Calculated properties

## gas-phase reaction Ga(NHMe)3 → GaH(NHMe)2 + HN=CH2
ωB97M-V//PBE0-D3(BJ) results
remark: not checked against measurements
one-step activation enthalpy at 298 K: 197.6 kJ/mol
one-step free-energy barrier, ΔG‡, at T = 298 K and p = 1 bar: 204 kJ/mol
one-step free-energy barrier, ΔG‡, at T = 500 K and p = 1 bar: 206 kJ/mol
one-step free-energy barrier, ΔG‡, at T = 700 K and p = 1 bar: 208 kJ/mol

## ligand-exchange pathway from Al(CH₃)₃ + Si₂H₆ to AlH(CH₃)₂ + CH₃SiH₂SiH₃ in the gas phase
PBE0-D3(BJ)//ωB97X-D3(BJ) results
remark: not checked against measurements
enthalpy of the singlet transition state relative to the separated reactants at 298 K: 71.2 kJ/mol

## the gas-phase reaction HfCpCl3 + SiF(OSiH3)3 → HfCpCl2F + SiCl(OSiH3)3, second reactant: a molecular model of a fluoride; surface modeled: silica
ωB97M-V//ωB97X-D3(BJ) results
remark: not checked against measurements; another of the model's groups binds in the highest saddle, which may lie too low
enthalpy of the singlet transition state relative to the separated reactants at 298 K: 42.9 kJ/mol

## gas-phase reaction PEt3 + NH3 → PEt2(NH2) + C2H6
PBE0-D3(BJ) results
remark: not checked against measurements; the barrier from the reactants' complex may be much higher
one-step enthalpic barrier at 298 K, measured from the isolated reactants: 274.8 kJ/mol
S(TS) − ΣS(separated reactants) at 298 K and 1 bar, one step: -153 J/(mol K)

## gas-phase reaction Al(CH2CHCH2)(N(CH3)2)2 → Al(N(CH3)2) + CH3N(CH3)CH2CHCH2
ωB97M-V//PBE0-D3(BJ) results
remark: this method missed its lab check on main-group barriers; the saddle lies below the separated products
ΔH‡(298 K), single step: 173.7 kJ/mol

## the gas-phase silylation GeH4 + SiH4 → GeH3SiH3 + H2
ωB97M-V//ωB97X-D3(BJ) results
remark: not checked against measurements
enthalpy of the singlet transition state relative to the separated reactants at 298 K: 295.0 kJ/mol

## the gas-phase reaction InMe2(iPr) → InHMe2 + propene
r2SCAN-D4//PBE0-D3(BJ) results
remark: not checked against measurements
one-step activation enthalpy at 298 K: 131.2 kJ/mol

## SiHCl₃ + NH₂ → SiCl₃ + NH₃ (abstraction, gas phase)
PBE0-D3(BJ)//ωB97X-D3(BJ) results
remark: the same calculation in ωB97M-V missed its lab check on activation energies
ΔH‡(298 K) relative to separated reactants on the doublet surface: -2.0 kJ/mol

## the gas-phase ligand exchange WF6 + SiH2Cl2 → WClF5 + SiH2ClF
PBE0-D3(BJ)//ωB97X-D3(BJ) results
remark: not checked against measurements
enthalpy of the singlet transition state relative to the separated reactants at 298 K: 121.0 kJ/mol

## the gas-phase reaction GaH2(OSiMe3) → GaH + SiMe3(OH)
ωB97M-V//PBE0-D3(BJ) results
remark: not checked against measurements
one-step activation enthalpy at 298 K: 238.9 kJ/mol
one-step free-energy barrier, ΔG‡, at T = 298 K and p = 1 bar: 235 kJ/mol
one-step free-energy barrier, ΔG‡, at T = 500 K and p = 1 bar: 233 kJ/mol
one-step free-energy barrier, ΔG‡, at T = 700 K and p = 1 bar: 232 kJ/mol

## gas-phase reaction SnCp2 + H2O → SnCp(OH) + CpH
CCSD(T)//PBE0-D3(BJ) results
remark: not checked against measurements; the barrier from the reactants' complex may be much higher
one-step enthalpic barrier at 298 K, measured from the isolated reactants: 55.6 kJ/mol

## gas-phase reaction PBr3 + NH3 → PBr2(NH2) + HBr
ωB97M(2)//PBE0-D3(BJ) results
remark: not checked against measurements; the barrier from the reactants' complex may be much higher
one-step enthalpic barrier at 298 K, measured from the isolated reactants: 26.5 kJ/mol

## the gas-phase reaction Sc(MeCp)3 → Sc(cyclo[C(CH2)CHCHCHCH])(MeCp) + cyclo[C(CH3)CHCH2CHCH]
optB88-vdW//PBE0-D3(BJ) results
remark: the same calculation in ωB97M-V missed its lab check on main-group barriers; the saddle lies below the separated products; a bond opens before this saddle, over an unknown barrier
ΔH‡(298 K), single step: 144.0 kJ/mol

## gas-phase reaction Lu(OEt)3 → LuH(OEt)2 + MeCHO
PBE0-D3(BJ) results
remark: not checked against measurements; the saddle lies below the separated products
one-step activation enthalpy at 298 K: 134.9 kJ/mol
one-step activation entropy at 298 K and 1 bar: -22 J/(mol K)

## gas-phase reaction TiCl3(O2CH) → TiHCl3 + CO2
r2SCAN-D4//PBE0-D3(BJ) results
remark: not checked against measurements
one-step activation enthalpy at 298 K: 146.5 kJ/mol

## gas-phase abstraction Ta((CH3)3CN)(N(CH3)2)3 + H → Ta(CH3C(CH2)(CH3)N)(N(CH3)2)3 + H2
r2SCAN-D4//ωB97X-D3(BJ) results
remark: the same calculation in ωB97M-V missed its lab check on activation energies
ΔH‡(298 K) relative to separated reactants on the doublet surface: 8.6 kJ/mol

## gas-phase reaction Ta(NtBu)(NEtMe)3 + HF → Ta(NtBu)F(NEtMe)2 + HNEtMe
r2SCAN-D4//PBE0-D3(BJ) results
remark: not checked against measurements; the reactants first form a complex; the barrier from the reactants' complex may be much higher
one-step enthalpic barrier at 298 K, measured from the isolated reactants: -45.1 kJ/mol

## the gas-phase reaction Al(CH3CH(CH3)O)I2 → AlHI2 + CH3C(CH3)O
CCSD(T)//PBE0-D3(BJ) results
remark: the same calculation in ωB97M-V missed its lab check on main-group barriers; the saddle lies below the separated products
ΔH‡(298 K), single step: 128.8 kJ/mol

## gas-phase oxygen transfer Ru(C2H5)Cp(CO) + N2O → RuO(C2H5)Cp(CO) + N2
PBE0-D3(BJ)//ωB97X-D3(BJ) results
remark: the same calculation in ωB97M-V missed its lab check on activation energies
enthalpy of the singlet transition state relative to the separated reactants at 298 K: 128.8 kJ/mol

## gas-phase reaction RuHBr2 → RuBr + HBr
ωB97M-V//PBE0-D3(BJ) results
remark: not checked against measurements; the saddle lies below the separated products
one-step activation enthalpy at 298 K: 115.0 kJ/mol
one-step free-energy barrier, ΔG‡, at T = 298 K and p = 1 bar: 112 kJ/mol
one-step free-energy barrier, ΔG‡, at T = 500 K and p = 1 bar: 111 kJ/mol
one-step free-energy barrier, ΔG‡, at T = 700 K and p = 1 bar: 111 kJ/mol

## gas-phase reaction Hf(iPr)Cl3 → HfHCl3 + propene
CCSD(T)//PBE0-D3(BJ) results
remark: not checked against measurements
one-step activation enthalpy at 298 K: 128.3 kJ/mol

## gas-phase reaction SiMe2(OMe)2 + H2O → SiMe(OH)(OMe)2 + CH4
CCSD(T)//PBE0-D3(BJ) results
remark: not checked against measurements; the barrier from the reactants' complex may be much higher
one-step enthalpic barrier at 298 K, measured from the isolated reactants: 179.4 kJ/mol

## BBr₃ + CH₃ → BBr₂ + CH₃Br (abstraction, gas phase)
ωB97M-V//ωB97X-D3(BJ) results
remark: this method missed its lab check on activation energies; the saddle lies below the separated products
ΔH‡(298 K) relative to separated reactants on the doublet surface: 114.5 kJ/mol

## oxidative addition reaction Pt(CH₂CHCH₂)₂ + H₂ → PtH₂(CH₂CHCH₂)₂ in the gas phase
PW6B95-D3(BJ)//ωB97X-D3(BJ) results
remark: the same calculation in ωB97M-V missed its lab check on activation energies
enthalpy of the singlet transition state relative to the separated reactants at 298 K: 85.9 kJ/mol

## the gas-phase protolysis AlH(CH3)2 + CH3OH → Al(CH3O)(CH3)2 + H2
PW6B95-D3(BJ)//ωB97X-D3(BJ) results
remark: the same calculation in ωB97M-V missed its lab check on activation energies
enthalpy of the singlet transition state relative to the separated reactants at 298 K: -34.7 kJ/mol

## oxidative addition reaction Pt(CH₃)₂(CO)₂ + HCl → PtH(CH₃)₂Cl(CO)₂ in the gas phase
ωB97M-V//ωB97X-D3(BJ) results
remark: this method missed its lab check on activation energies
enthalpy of the singlet transition state relative to the separated reactants at 298 K: 168.1 kJ/mol

## gas-phase reaction Ti(NEt2)4 + NH3 → Ti(NH2)(NEt2)3 + HNEt2
PBE0-D3(BJ) results
remark: not checked against measurements; the barrier from the reactants' complex may be much higher
one-step enthalpic barrier at 298 K, measured from the isolated reactants: 56.8 kJ/mol
S(TS) − ΣS(separated reactants) at 298 K and 1 bar, one step: -182 J/(mol K)

## gas-phase reaction Ta(vinyl)Cl4 → TaHCl4 + C2H2
r2SCAN-D4//PBE0-D3(BJ) results
remark: not checked against measurements; the saddle lies below the separated products
one-step activation enthalpy at 298 K: 176.9 kJ/mol

## gas-phase abstraction from MoCl₅ by atomic hydrogen to form MoCl₄ and HCl
PBE0-D3(BJ)//ωB97X-D3(BJ) results
remark: the same calculation in ωB97M-V missed its lab check on activation energies
TS enthalpy relative to isolated reactants (triplet surface, T = 298 K): -9.2 kJ/mol

## gas-phase silylation reaction NbI₅ + SiH₄ → Nb(SiH₃)I₄ + HI
PBE0-D3(BJ)//ωB97X-D3(BJ) results
remark: not checked against measurements; the saddle lies below the separated products
enthalpy of the singlet transition state relative to the separated reactants at 298 K: 73.7 kJ/mol

## gas-phase reaction SeHEt → SeH2 + C2H4
ωB97M(2)//PBE0-D3(BJ) results
remark: not checked against measurements
one-step activation enthalpy at 298 K: 267.3 kJ/mol

## gas-phase reaction HfMe4 + H2S → HfMe3(SH) + CH4
CCSD(T)//PBE0-D3(BJ) results
remark: not checked against measurements; the barrier from the reactants' complex may be much higher
one-step enthalpic barrier at 298 K, measured from the isolated reactants: 23.3 kJ/mol